First-principles data

Ru(0001), with a quarter layer of O in hcp hollows (2×2), surface Ru atom (bonded to 9 Ru, and to Si of the adsorbate; 1.2 Å below the adsorbate-free surface's top heavy atom) beside intact adsorbed SiH2, coverage 0.99 per nm² / PBEsol ΔSCF on r2SCAN+rVV10 geometries (remark: its lab check passed, but had no case like this; a bond of the surface opens) / binding energy of the Ru 3d5/2 photoemission line (zero at the Fermi level, calibrated using one measured line): 279.66 eV / ΔE_B(Ru 3d5/2) relative to the substrate line: -0.34 eV